DFT results

reaction of SiH(OH)2-SiH3 with H2O2/HF in water (Si-Si bond oxidation, silicon cluster model), stepwise oxidation mechanism, with 3 additional explicit waters, etchant as a preformed complex at 1 M
functional: LC-ωPBE-D3(BJ)/SMD//B3LYP-D4
remark: this method missed its lab check
activation free energy at 25 °C (largest rise from the reactants or any earlier minimum): 107.9 kJ/mol
log10 of the per-bond transition state theory rate in s⁻¹ at 25 °C with 1 M preformed etchant complex: -6.1

acid hydrolysis of the Si–O bond in SiF3-OZr(OH)3 (zirconium silicate cluster model) with H3O⁺ in aqueous solution, 3 added explicit waters, c(etchant) = 1 mol/L, along the associative path
functional: r2SCAN-D4/SMD//B3LYP-D4
remark: this method missed its lab check; the metal has fewer neighbors than in many solids, so may react far more easily than its film; the metal may hold too few waters; forms with a further bridge, which can be much lower, were left out
activation free energy at 25 °C (largest rise from the reactants or any earlier minimum): 49.2 kJ/mol
per-bond log10 TST rate (rate in s⁻¹) for 1 M etchant at T = 25 °C: 4.2